r²SCAN+rVV10 predicts that a shorted metal-ferroelectric-metal structure of Pca2_1 Hf0.5Zr0.5O2(001) with Ta(110) as top and bottom electrodes (8 cation planes thick, ordered alloy, bcc Ta strained to fit the film, abrupt single-domain model, polarization counted from cubic fluorite, polarized from bottom to top, with one O moved from the film's outermost layer into the electrode at the bottom interface, one per 79 Å², neutral cell, planes counted from the interface that the polarization points away from) (remark: not checked against measurements) has a local density of states at the Fermi energy in cation plane 7 of 0.013 per eV per cation and a local density of states at the Fermi energy in cation plane 8 of 0.22 per eV per cation.